Computed values

## wurtzite Al0.83Sc0.17N with compensating vacancies on 4.17% of the cation sites and compensating vacancies on 4.17% of the N sites, stress-free, one quasi-random Al38Sc8N46 cell, lowest unconstrained path found for polarization reversal in 48 formula units
PBEsol results
remark: not checked against measurements
energy barrier for polarization reversal: 48.6 meV per formula unit